Computed values

According to PBEsol, rhombohedral CaO4Pu in R-3m, rhombohedral (remark: the magnetic order is undecided) has a maximum atomic magnetic moment μ_max of 1.97 Bohr magnetons, a spontaneous magnetization of 0.32 T, an absolute spin polarisation at the Fermi level of 100 % and a magnetic energy difference ΔE = E_other − E_FM (lowest-energy other order) of 2 meV per magnetic atom.

According to PBEsol, Ti2CrCo3Sb3 in Imm2 has a maximum atomic magnetic moment μ_max of 2.34 Bohr magnetons, a spontaneous magnetization of 0.16 T, an absolute spin polarisation at the Fermi level of 100 % and a magnetic energy difference ΔE = E_other − E_FM (lowest-energy other order) of 15 meV per magnetic atom.

At the r2SCAN+rVV10 level, rhombohedral O4TeTl in R-3m, rhombohedral (remark: the magnetic order is undecided) shows a maximum atomic magnetic moment μ_max of 0.09 Bohr magnetons, a spontaneous magnetization of 0.04 T, an absolute spin polarisation at the Fermi level of 73 % and a magnetic energy difference ΔE = E_other − E_FM (lowest-energy other order) of 3 meV per magnetic atom.

According to r2SCAN+U, monoclinic Co4CsCu3Ge2O12 in C2/m, monoclinic has a maximum atomic magnetic moment μ_max of 1.01 Bohr magnetons and a spontaneous magnetization of 0.00 T.

According to r²SCAN, Fe3Sb in Pm-3n has a maximum atomic magnetic moment μ_max of 2.75 Bohr magnetons, a spontaneous magnetization of 1.64 T, an absolute spin polarisation at the Fermi level of 55 % and a magnetic energy difference ΔE = E_other − E_FM (lowest-energy other order) of 99 meV per magnetic atom.

At the r²SCAN level, tetragonal BFe3 in I-4, tetragonal shows a maximum atomic magnetic moment μ_max of 2.64 Bohr magnetons, a spontaneous magnetization of 2.16 T, an absolute spin polarisation at the Fermi level of 33 % and a magnetic energy difference ΔE = E_other − E_FM (lowest-energy other order) of 126 meV per magnetic atom. As measured, it has a saturation magnetisation of 1.61 T (tetragonal, 298 K).

At the r²SCAN level, Ru4SbAs3 in Pm shows a maximum atomic magnetic moment μ_max of 0.35 Bohr magnetons, a spontaneous magnetization of 0.00 T, an absolute spin polarisation at the Fermi level of 20 % and a magnetic energy difference ΔE = E_other − E_FM (lowest-energy other order) of -12 meV per magnetic atom.

At the r²SCAN level, orthorhombic C4Th3U in Cmmm, orthorhombic (remark: the magnetic order is undecided) shows a maximum atomic magnetic moment μ_max of 1.10 Bohr magnetons, a spontaneous magnetization of 0.00 T, an absolute spin polarisation at the Fermi level of 0.00 % and a magnetic energy difference ΔE = E_other − E_FM (lowest-energy other order) of -3 meV per magnetic atom.

At the r²SCAN level, Ba4Cu3O6(O2) in Cmcm shows a maximum atomic magnetic moment μ_max of 0.47 Bohr magnetons, a spontaneous magnetization of 0.00 T and a magnetic energy difference ΔE = E_other − E_FM (lowest-energy other order) of -77 meV per magnetic atom.

At the r2SCAN+rVV10 level, trigonal Bi4NaS7 in P-3m1, trigonal (remark: the magnetic order is undecided) shows a maximum atomic magnetic moment μ_max of 0.15 Bohr magnetons, a spontaneous magnetization of 0.03 T, an absolute spin polarisation at the Fermi level of 11 % and a magnetic energy difference ΔE = E_other − E_FM (lowest-energy other order) of 0.0 meV per magnetic atom.

According to r²SCAN, orthorhombic Co5Ge in Cmme, orthorhombic has a maximum atomic magnetic moment μ_max of 2.08 Bohr magnetons, a spontaneous magnetization of 1.50 T, an absolute spin polarisation at the Fermi level of 68 % and a magnetic energy difference ΔE = E_other − E_FM (lowest-energy other order) of 45 meV per magnetic atom.

At the r²SCAN level, orthorhombic Co2InSc in Pmma, orthorhombic (remark: the magnetic order is undecided) shows a maximum atomic magnetic moment μ_max of 1.90 Bohr magnetons, a spontaneous magnetization of 0.00 T, an absolute spin polarisation at the Fermi level of 0.00 % and a magnetic energy difference ΔE = E_other − E_FM (lowest-energy other order) of -1 meV per magnetic atom.

According to r2SCAN+U+rVV10, monoclinic F6NiSr2 in P21/c, monoclinic (remark: the magnetic order is undecided) has a maximum atomic magnetic moment μ_max of 1.75 Bohr magnetons, a spontaneous magnetization of 0.20 T and a magnetic energy difference ΔE = E_other − E_FM (lowest-energy other order) of 0.0 meV per magnetic atom.

At the r2SCAN+rVV10 level, monoclinic Bi30GdLaO16Se32 in Pm, monoclinic (remark: the magnetic order is undecided) shows a maximum atomic magnetic moment μ_max of 6.97 Bohr magnetons, a spontaneous magnetization of 0.04 T and a magnetic energy difference ΔE = E_other − E_FM (lowest-energy other order) of 0.0 meV per magnetic atom.

According to r²SCAN, orthorhombic Fe16Hf3Sc4Zr in Cmm2, orthorhombic has a maximum atomic magnetic moment μ_max of 2.49 Bohr magnetons, a spontaneous magnetization of 0.93 T, an absolute spin polarisation at the Fermi level of 5 % and a magnetic energy difference ΔE = E_other − E_FM (lowest-energy other order) of 179 meV per magnetic atom.

According to r²SCAN, tetragonal GaIr2O6 in P42/mnm, tetragonal (remark: the magnetic order is undecided) has a maximum atomic magnetic moment μ_max of 0.20 Bohr magnetons, a spontaneous magnetization of 0.00 T, an absolute spin polarisation at the Fermi level of 0.00 % and a magnetic energy difference ΔE = E_other − E_FM (lowest-energy other order) of -1 meV per magnetic atom.

At the r2SCAN+rVV10 level, hexagonal GdO in P63/mmc, hexagonal shows a maximum atomic magnetic moment μ_max of 7.08 Bohr magnetons, a spontaneous magnetization of 0.00 T, an absolute spin polarisation at the Fermi level of 0.00 % and a magnetic energy difference ΔE = E_other − E_FM (lowest-energy other order) of -216 meV per magnetic atom.

At the r2SCAN+U level, Ba16CrV7F48 in P-1 (remark: the magnetic order is undecided) shows a maximum atomic magnetic moment μ_max of 3.09 Bohr magnetons, a spontaneous magnetization of 0.01 T and a magnetic energy difference ΔE = E_other − E_FM (lowest-energy other order) of 0.0 meV per magnetic atom.

At the r²SCAN level, tetragonal Mn4Po3Se in I-42m, tetragonal shows a maximum atomic magnetic moment μ_max of 4.28 Bohr magnetons, a spontaneous magnetization of 0.00 T and a magnetic energy difference ΔE = E_other − E_FM (lowest-energy other order) of -89 meV per magnetic atom.

At the r2SCAN+U level, triclinic Cu3O4V in P-1, triclinic shows a maximum atomic magnetic moment μ_max of 0.84 Bohr magnetons, a spontaneous magnetization of 0.00 T and a magnetic energy difference ΔE = E_other − E_FM (lowest-energy other order) of -7 meV per magnetic atom.

According to r2SCAN+rVV10, trigonal MnPo2 in P-3m1, trigonal has a maximum atomic magnetic moment μ_max of 3.86 Bohr magnetons, a spontaneous magnetization of 0.43 T, an absolute spin polarisation at the Fermi level of 57 % and a magnetic energy difference ΔE = E_other − E_FM (lowest-energy other order) of 98 meV per magnetic atom.

According to r2SCAN+rVV10, hexagonal CsN8Sc4Zr3 in P-6m2, hexagonal has a maximum atomic magnetic moment μ_max of 0.21 Bohr magnetons, a spontaneous magnetization of 0.00 T and a magnetic energy difference ΔE = E_other − E_FM (lowest-energy other order) of -7.8 meV per magnetic atom.

According to r2SCAN+U, triclinic O4Ti3 in P-1, triclinic has a maximum atomic magnetic moment μ_max of 1.11 Bohr magnetons and a spontaneous magnetization of 0.00 T.

According to r2SCAN+rVV10, Ba10LaMoSn4P12 in P1 has a maximum atomic magnetic moment μ_max of 0.27 Bohr magnetons and a spontaneous magnetization of 0.00 T.